Simulation summary

Calculations on tetragonal La2Ag3Zn4Al in #115 with r2SCAN yield a plasma frequency ωp of 4.26 eV, a vF,rms of 4.59 ×10⁵ m/s, a ρλ of 13.2 ×10⁻¹⁶ Ω m², a smallest intraband plasma frequency of 3.04 eV, a maximum plasma frequency of 4.76 eV and a best-axis ρλ of 10.6 ×10⁻¹⁶ Ω m².

Calculations on Ag6(AsF6)F6 in R-3 with r2SCAN yield an avg. Bader vol. (Ag) of 20.2 Å^3, an avg. Bader vol. (As) of 5.1 Å^3 and an avg. Bader vol. (F) of 14.0 Å^3.

With r2SCAN, we obtain for NbV2Al in Fm-3m a largest sphere-integrated spin magnetic moment of 2.10 μ_B.

Calculations on RbTl3In2Br6 in C2/m with r2SCAN+rVV10 yield a volume per atom of 36.3 Å³/atom.

Calculations on orthorhombic TiNbMn in #74 with r2SCAN yield a nearest-neighbour Nb–Mn distance of 2.56 angstrom and a nearest-neighbour Ti–Mn distance of 2.92 angstrom.

With r2SCAN, we obtain for tetragonal PtRuO4 in #109 an electron effective mass m* of 0.94 m_0.

With r2SCAN, we obtain for ScMn4Pd15 in P4/mmm a total magnetic moment per atom of 0.00 μB/atom.

With r2SCAN, we obtain for tetragonal Pd7BiSb2 in #139 an unscreened Drude ħω_p of 4.09 eV, a minimum unscreened plasma energy over polarizations of 3.31 eV, a quasi-static Q_LSPR (−ε1/ε2) at 633 nm of 0.36, a solar absorptance of an opaque sample of 36 %, a visible light transmittance of a 10 nm film of 31 % and a hyperbolic bandwidth of 0.00 eV.

Calculations on tetragonal Ba2Ag3InBi4 in #115 with r2SCAN+rVV10 yield a reflectance at a wavelength of 450 nm of 50 %, a reflectance at a wavelength of 550 nm of 49 %, a reflectance at a wavelength of 633 nm of 49 % and a reflectance at a wavelength of 650 nm of 49 %.

With r2SCAN, we obtain for cubic HfZrMnFe in #216 an imaginary part of the dielectric constant due to interband transitions at 3 eV of 13 and an imaginary part of the dielectric constant due to interband transitions at 5 eV of 12.

Calculations on monoclinic CoTi4Se8 in #12 with r2SCAN yield a Co-3d N(EF) per eV per Co atom of 0.24, a Ti-3d N(EF) per eV per Ti atom of 0.87 and a Se-4p N(EF) per eV per Se atom of 0.079.

Calculations on triclinic BaAu2SiSe3S in #1 with r2SCAN+rVV10 yield a bulk elastic modulus of 35 GPa.

With r2SCAN, we obtain for hexagonal TiRhPt in #194 an avg. Bader vol. (Ti) of 8.9 Å^3, an avg. Bader vol. (Rh) of 16.7 Å^3 and an avg. Bader vol. (Pt) of 18.6 Å^3.

Calculations on tetragonal Sc2CrInC in #123 with r2SCAN yield a Vzz(Sc) of -9.25 ×10²¹ V/m², a η of the EFG at Sc of 0.11, a magnitude of the Sc quadrupole coupling constant of 49.2 MHz, a frequency of the uppermost Sc NQR line of 10.5 MHz, a Vzz(Cr) of -12.2 ×10²¹ V/m² and a η of the EFG at Cr of 0.00.

Calculations on hexagonal BaTiO3 in #194 with r2SCAN yield an energy above the convex hull of 33 meV/atom, an energy of cohesion of 6.42 eV/atom and a ρ of 5.70 g/cm3. As measured, BaTiO3 (P4mm) has a density of 5800 kg/m³ (literature input to plate model).

With r2SCAN, we obtain for MgAgSn2 in P4/mmm a reflectance at a wavelength of 450 nm of 74 %, a reflectance at a wavelength of 550 nm of 75 %, a reflectance at a wavelength of 633 nm of 67 % and a reflectance at a wavelength of 650 nm of 65 %.

With r2SCAN, we obtain for tetragonal Sr2Ga5Al3 in #115 a color coordinate L* of 82, an a* of 0.00, a CIELAB b* (+ yellow, − blue) of -3 and a C* value in CIELAB color space of 3.

Calculations on orthorhombic Mg2PtCu in #47 with r2SCAN yield a theoretical Eg^SOC of 0.00 eV.

Calculations on monoclinic Mg(NO3)3 in #9 with r2SCAN yield a ΔHf of -0.60 eV/atom.

Calculations on LaBiO2S in P3m1 with r2SCAN yield a theoretical minimum direct band gap of 3.28 eV and a theoretical Eg^SOC of 2.20 eV.

With r2SCAN, we obtain for LiTa2Ru3 in P4/mmm an imaginary part of the dielectric constant due to interband transitions at 3 eV of 24 and an imaginary part of the dielectric constant due to interband transitions at 5 eV of 14.

Calculations on hexagonal ScRuGa in #189 with r2SCAN yield a Sc-3d N(EF) per eV per Sc atom of 0.56, a Ru-4d N(EF) per eV per Ru atom of 0.63, a Ga-4s N(EF) per eV per Ga atom of 0.050 and a Ga-4p N(EF) per eV per Ga atom of 0.58.

With r2SCAN+rVV10, we obtain for orthorhombic Ba2YGeTe5 in #36 a ΔHf of -1.44 eV/atom.

With r2SCAN, we obtain for Y3RhPd2In3 in P-62m a 5s-projected electron count per In site in the occupied bands of 1.1, a centroid of the occupied In 5s PDOS (EF = 0) of -5.91 eV, a 5p-projected electron count per In site in the occupied bands of 2.2 and a centroid of the occupied In 5p PDOS (EF = 0) of -2.46 eV.